First-principles data

| Formula | Space group | Functional | Result |
|---|---|---|---|
| Rb2AgNbTe4 | Fddd, No. 70 | r2SCAN+rVV10 | average Bader volume of Rb 30.4 Å³; average Bader volume of Ag 24.2 Å³; average Bader volume of Nb 17.8 Å³; average Bader volume of Te 49.0 Å³ |
| Er5Co4Si14 | P21/c, No. 14 | r2SCAN | average Bader volume of Er 14.7 Å³; average Bader volume of Co 13.3 Å³; average Bader volume of Si 16.9 Å³ |
| K3Na2BiF9 | P-3m1, No. 164 | r2SCAN | average Bader volume of K 21.1 Å³; average Bader volume of Na 7.5 Å³; average Bader volume of Bi 14.6 Å³; average Bader volume of F 17.6 Å³ |
| C24H12N2S2 | P-1 | r2SCAN+rVV10 | average Bader volume of C 10.7 Å³; average Bader volume of H 6.5 Å³; average Bader volume of N 22.5 Å³; average Bader volume of S 23.6 Å³ |